We ran PBEsol on Ru5Co3 (space group P3m1) and found that its DOS near EF (about ±0.4 eV) is 1.062 states/eV per atom, its degree of spin polarisation around EF is -4.52 % and its highest spin magnetic moment among all atomic sites is 1.405 μB.
When SbAsP6 (space group Pm) is calculated with r2SCAN+D3(BJ), the DOS near EF (about ±0.4 eV) is 0.185 states/eV per atom.
When LaFeCoAsN (space group Cmc21) is calculated with optPBE-vdW, the DOS near EF (about ±0.4 eV) is 0.880 states/eV per atom, the degree of spin polarisation around EF is 8.08 % and the highest spin magnetic moment among all atomic sites is 0.578 μB.
When NiAl6 (space group R-3) is calculated with LDA, the DOS near EF (about ±0.4 eV) is 0.389 states/eV per atom.
When V2CS2 (space group P-3m1) is calculated with r²SCAN, the DOS near EF (about ±0.4 eV) is 0.348 states/eV per atom.
We ran AM05 on a neutral Ba interstitial (Ba_i) in Ba2Au4AlGe3 (space group P-4m2) (30-atom cell) and found that its DOS near EF (about ±0.4 eV) is 0.428 states/eV per atom.
When ScTaAu8 (space group P4/m) is calculated with BEEF-vdW, the DOS near EF (about ±0.4 eV) is 0.426 states/eV per atom and the excess enthalpy over a mechanical mixture of I4/m TaAu4 and I4/m ScAu4 is -21.23 meV per atom.
We ran r²SCAN on a B atom occupying a C lattice site (B_C) (site 1 of 8) in Zr3NbSi4C8 (space group Pm) (1 in 16) and found that its DOS near EF (about ±0.4 eV) is 0.160 states/eV per atom.
We ran r²SCAN on Zn substituting for Rh in MnFeRh4Al2 (space group P4/mmm) (1 in 16) and found that its DOS near EF (about ±0.4 eV) is 0.220 states/eV per atom, its degree of spin polarisation around EF is 19.81 %, its total spin moment per cell is 35 μB and its highest spin magnetic moment among all atomic sites is 3.938 μB.
We ran rev-vdW-DF2 on N substituting for S (site 2 of 3) in SnPtS3Te (space group P3m1) (1 in 12) and found that its DOS near EF (about ±0.4 eV) is 0.408 states/eV per atom.
We ran PBEsol on a Ti atom occupying a Fe lattice site (Ti_Fe) in Heusler FeCo2Ge (1 in 8) and found that its DOS near EF (about ±0.4 eV) is 1.121 states/eV per atom, its degree of spin polarisation around EF is -60.82 %, its total spin moment per cell is 39.87 μB and its highest spin magnetic moment among all atomic sites is 2.824 μB.
We ran PBEsol on Ti3InS6 (space group R-3) and found that its DOS near EF (about ±0.4 eV) is 0.415 states/eV per atom.
We ran LDA on V9Zn2Si16 (space group C2) (middle pair) and found that its DOS near EF (about ±0.4 eV) is 0.439 states/eV per atom.
When a Bi atom occupying a Si lattice site (Bi_Si) (next to 6 Ni, 1 Ru and 6 Si) in RuNi3Si4 (space group R3) (1 in 16) is calculated with PBEsol, the DOS near EF (about ±0.4 eV) is 0.346 states/eV per atom.
We ran HSE06 on Hf2CSi (space group P63/mmc) and found that its DOS near EF (about ±0.4 eV) is 0.300 states/eV per atom.
When a neutral Pd-on-Sb antisite defect (Pd_Sb) (8-fold site) in CePdSb2 (space group P4/nmm) (32-atom cell) is calculated with r²SCAN (remark: doubtful: the average over energy may be far from the value at the Fermi level itself, and can even change the other way), the DOS near EF (about ±0.4 eV) is 1.633 states/eV per atom.
We ran r²SCAN on a Ge atom occupying an Ir lattice site (Ge_Ir) in tetragonal VIr (1 in 16) and found that its DOS near EF (about ±0.4 eV) is 0.913 states/eV per atom.
When a neutral vacant Ru site (Va_Ru) in RuIr5 (space group Cmmm) (36-atom cell) is calculated with r2SCAN+SOC, the DOS near EF (about ±0.4 eV) is 0.906 states/eV per atom.
We ran HSE06 on Ca3Ag6SnSi5 (space group Fmm2) and found that its DOS near EF (about ±0.4 eV) is 0.254 states/eV per atom and its excess enthalpy over a mechanical mixture of I4/mmm CaAg2Si2 and I4/mmm CaAg2Sn2 is 15.20 meV per atom.
We ran HSE06 on CaY6Se8 (space group Fm-3m) (remark: doubtful) and found that its DOS near EF (about ±0.4 eV) is 0.367 states/eV per atom.
We ran SG4 on a Cu atom occupying a Rh lattice site (Cu_Rh) in TiRh3 (space group Pm-3m) (8.33% Cu) and found that its DOS near EF (about ±0.4 eV) is 0.844 states/eV per atom.
We ran SG4 on HfNbWC3 (space group P3m1) and found that its DOS near EF (about ±0.4 eV) is 0.340 states/eV per atom.
When Zr3Rh2PdAlIn2 (space group Amm2) is calculated with r2SCAN+rVV10, the DOS near EF (about ±0.4 eV) is 0.469 states/eV per atom.
We ran HSE06 on Sr substituting for Zr in ZrTe (space group P-6m2) (1 in 18) and found that its DOS near EF (about ±0.4 eV) is 0.280 states/eV per atom.
When a Zn atom occupying a Co lattice site (Zn_Co) in Ir2CoNi (space group I4/mmm) (20% Zn) is calculated with r²SCAN, the DOS near EF (about ±0.4 eV) is 1.006 states/eV per atom, the degree of spin polarisation around EF is 8.92 % and the highest spin magnetic moment among all atomic sites is 2.015 μB.
When Ca2TiPt3Si4 (space group P-4m2) is calculated with r²SCAN, the DOS near EF (about ±0.4 eV) is 0.449 states/eV per atom.
We ran HSE06 on a neutral vacant Ca site (Va_Ca) in CaTiNbIr2 (space group I-4m2) (25-atom cell) and found that its DOS near EF (about ±0.4 eV) is 0.546 states/eV per atom.
We ran r2SCAN+SOC on Zr5AlSb3 (space group P63/mcm) and found that its DOS near EF (about ±0.4 eV) is 0.434 states/eV per atom.
We ran BEEF-vdW on a neutral C vacancy in LaCoC (space group P42/mmc) (24-atom cell) (remark: doubtful) and found that its DOS near EF (about ±0.4 eV) is 0.772 states/eV per atom.
We ran LDA on a W atom occupying a Nb lattice site (W_Nb) in TaNbN (space group P-3m1) (1 in 8) and found that its DOS near EF (about ±0.4 eV) is 0.448 states/eV per atom.
When a Sn atom occupying a vanadium lattice site (Sn_V) in A15 V3Ir (1 in 24) is calculated with PBEsol, the DOS near EF (about ±0.4 eV) is 0.825 states/eV per atom.
We ran HSEsol+SOC on Ba3Sc2NbO9 (space group P-3m1) and found that its DOS near EF (about ±0.4 eV) is 0.413 states/eV per atom.